DFT results

We ran r2SCAN meta-GGA on an extra bismuth atom in porous organosilicate glass (SiCOH) with a 2:3 methyl-to-Si ratio (net charge 0, mean of per-cell minimum-energy sites) (remark: this method missed its lab check; the glass is a bond-switching model) and found that its shortest Bi–X distance (X = any atom) is 3.41 Å.